Q: What does transition-state theory on RPBE//r2SCAN+rVV10 give for the reaction O-AlEt2* + N2H4 → O-AlEt(NHNH2)* + C2H6 (co-reactant's ligand exchange; following O-H* + AlEt3 → O-AlEt2* + C2H6; the grafted Al is bonded to one O and one OH of the surface) on (101) surface of α-cristobalite SiO2 with 4.9 Q³ silanols per nm² (computational cell spanning 1.63 nm^2) (remark: r2SCAN+rVV10 missed its lab check on barriers)?
A: The log10 k for the surface reaction of the adsorbed reactant (k in s⁻¹, 100 °C) is 1.2, the log10 k for the surface reaction of the adsorbed reactant (k in s⁻¹, 200 °C) is 3.6, the log10 k for the surface reaction of the adsorbed reactant (k in s⁻¹, 300 °C) is 5.1 and the log10 k for the surface reaction of the adsorbed reactant (k in s⁻¹, 400 °C) is 6.2.

Q: What does transition-state theory on rev-vdW-DF2//r2SCAN+rVV10 give for the etch step (*Ge)GeCl3 → *GeCl + GeCl2(g) (GeCl2 leaving) on (111) surface of germanium with every outermost atom terminated by a single hydrogen atom (lateral cell size: 1.25 nm²) (remark: r2SCAN+rVV10 missed its lab check on barriers)?
A: The log (base 10) of the elementary rate constant for barrier crossing, in 1/s, at a temperature of 25 °C is -2.3, the log (base 10) of the elementary rate constant for barrier crossing, in 1/s, at a temperature of 250 °C is 4.2 and the log (base 10) of the elementary rate constant for barrier crossing, in 1/s, at a temperature of 600 °C is 7.7.

Task: estimate the transition-state theory on HSE06-D3(BJ)//r2SCAN+rVV10 with a ωB97M-V cluster correction result for the etch step (*N)2(*NH)SiF + HF(g) → (*N)(*NH)SiF2 + *NH (HF breaking the Si-N back bond (to *N)) on β-Si3N4(0001) slab capped with 6.0 OH/nm² and 6.0 NH/nm² (lateral cell size: 1.50 nm²) (remark: r2SCAN+rVV10 missed its lab check on barriers; a higher saddle may lie on the way; the saddle may be that of another motion; the surface is metastable, as it has a lower form).
Answer: log₁₀ of the surface reaction rate constant k (s⁻¹) from the adsorbed state at 25 °C -11.2, log₁₀ of the surface reaction rate constant k (s⁻¹) from the adsorbed state at 250 °C -1.3 and log₁₀ of the surface reaction rate constant k (s⁻¹) from the adsorbed state at 600 °C 3.9

Q: What does transition-state theory on rev-vdW-DF2//r2SCAN+rVV10 give for the reaction GeH3SiH3(g) → GeH2SiH3* + H* (dissociative adsorption) at the two atoms of one dimer (bare Si and bare Si) on otherwise Cl-covered Si(001)-2×1 (2.36 nm² cell) (remark: r2SCAN+rVV10 missed its lab check on barriers)?
A: The log10 k for the surface reaction of the adsorbed reactant (k in s⁻¹, 800 °C) is 10.9 and the log10 k for the surface reaction of the adsorbed reactant (k in s⁻¹, 1000 °C) is 11.1.

Task: estimate the transition-state theory on RPBE//r2SCAN+rVV10 result for the reaction BCl* → B* + Cl* (decomposition of an adsorbed fragment; the group's Cl moves to a surface Ge atom that is bonded to its site) bridging neighbouring atoms of two dimers in one row (Si and Si) on otherwise clean Si0.5Ge0.5(001)-(2×1) coherently strained to Si (−2.0% strain) (2.36 nm² simulation cell) (remark: r2SCAN+rVV10 missed its lab check on barriers; a state with two lone dangling bonds may have a lower, spin-polarized form; one random arrangement of the alloy; the reference surface relaxed to a lower form).
Answer: log10 of k in 1/s for the activated step at a temperature of 400 °C 3.2, log10 of k in 1/s for the activated step at a temperature of 600 °C 5.4, log10 of k in 1/s for the activated step at a temperature of 800 °C 6.8 and log10 of k in 1/s for the activated step at a temperature of 1000 °C 7.7

Task: estimate the transition-state theory on rev-vdW-DF2//r2SCAN+rVV10 result for the reaction O-H* + TiCl4 → O-TiCl3* + HCl (first ligand exchange) on amorphous Al2O3 with 7.2 OH per nm² (1.11 nm² cell) (remark: r2SCAN+rVV10 missed its lab check on barriers; a lower path may exist; one patch of a glass that a learned potential made; other bonds change too).
Answer: log10 k (s⁻¹) for barrier crossing from the adsorbed state, 100 °C 7.4, log10 k (s⁻¹) for barrier crossing from the adsorbed state, 200 °C 8.6, log10 k (s⁻¹) for barrier crossing from the adsorbed state, 300 °C 9.4 and log10 k (s⁻¹) for barrier crossing from the adsorbed state, 400 °C 10.0